rhombohedral ZnBaGe2O6 (R-3), same cell size and shape as SrZnGe2O6; PBEsol; bulk modulus: 144 GPa
tetragonal Pd2Ir2Co (I4/mmm); MACE-MPA-0 (machine-learned potential); bulk modulus: 246 GPa
MgZrPdAg (F-43m), on the lattice of MgZrPdZn; PBEsol; bulk modulus: 145 GPa
monoclinic CdLi2SiS2Te2 (C2); PBEsol; bulk modulus: 37 GPa
trigonal Cs3H2F (P-3m1); PET-MAD-S 1.6 (machine-learned potential); bulk modulus: 13 GPa
rhombohedral InAgSe2 (R-3m); PBEsol; bulk modulus: 74 GPa [experimental value: InAgSe2 (chalcopyrite, I-42d): bulk modulus 42 GPa]
tetragonal ZnPt4Cr (P4/mmm); HSE06 (remark: not the ground state; doubtful); bulk modulus: 215 GPa
hexagonal Al6MnGe2 (P-62m); MACE-MPA-0 (machine-learned potential); bulk modulus: 80 GPa
rhombohedral HgCrO2 (R-3m); PET-OMat-S (machine-learned potential); bulk modulus: 111 GPa
tetragonal NiIrFe4Ge2 (P-4m2); MACE-MPA-0 (machine-learned potential) (remark: doubtful: it relaxed to a cell whose proportions differ from the given one's by over 8%); bulk modulus: 187 GPa
rhombohedral Al4NiRu2 (R-3m); r²SCAN; bulk modulus: 166 GPa
MgCuGaTe3 (Cm), on the lattice of MgCuInTe3; PBEsol; bulk modulus: 35 GPa
cubic AlNiWTa (F-43m); PET-OMat-S (machine-learned potential); bulk modulus: 185 GPa
DyCu3B2 (P6/mmm); PET-OMat-S (machine-learned potential); bulk modulus: 142 GPa
orthorhombic RhZnSi2 (Pmmn); PET-OMat-S (machine-learned potential); bulk modulus: 126 GPa
K2PdF6 (Fm-3m); r²SCAN; bulk modulus: 24 GPa